Computed values

Fe9Al2Ge in P-3m1 by DFT-PBEsol -> density 7.480 g/cm³, mean nearest-neighbour (NN) spacing 2.535 Å, lattice constant a 5.087 Å, c lattice constant 6.232 Å, avg. NN distance at the Ge site (12 neighbors) 2.543 Å